DFT results

aqueous species GeH(SiH3)2–OH, pre-attack state, target bond denoted by the dash / ωB97M-V/SMD//B3LYP-D4 / Ge-O Wiberg bond order (bond to the leaving group): 0.73 / intrinsic atomic orbital charge on the central Ge: 0.50 e / intrinsic atomic orbital charge on the leaving O: -0.89 e / HOMO energy: -9.269 eV / LUMO energy (may be a diffuse state): 0.856 eV
the intermediate in the aqueous cleavage of the Ge-O bond of Ge(OH)3-OGe(OH)3 (a cluster model of GeO2) by F⁻, no further explicit waters, etchant at 1 mol/L, associative path; at this point: adduct / ωB97M-V/SMD//B3LYP-D4 / Ge-O Wiberg bond order (bond to the leaving group): 0.56 / intrinsic atomic orbital charge on the central Ge: 1.75 e / intrinsic atomic orbital charge on the leaving O: -0.98 e / Ge-F Wiberg bond order (new bond): 0.47
TS2 of Ge-O bond cleavage in the GeO2 model cluster Ge(OH)3-OGe(OH)3 under aqueous acid hydrolysis with H3O⁺, 4 further explicit waters, etchant at 1 mol/L, associative path; at this point: H transfer / ωB97M-V/SMD//B3LYP-D4 / Ge-O Wiberg bond order (bond to the leaving group): 0.49 / intrinsic atomic orbital charge on the central Ge: 1.74 e / intrinsic atomic orbital charge on the leaving O: -0.85 e
second intermediate in the aqueous cleavage of the Ge-O bond of GeF3-OSi(OH)3 (a cluster model of a silicate of Ge) by HF, 3 further explicit waters, etchant at 1 mol/L, associative path; at this point: adduct / ωB97M-V/SMD//B3LYP-D4 / Ge-O Wiberg bond order (bond to the leaving group): 0.60 / intrinsic atomic orbital charge on the central Ge: 1.86 e / intrinsic atomic orbital charge on the leaving O: -1.00 e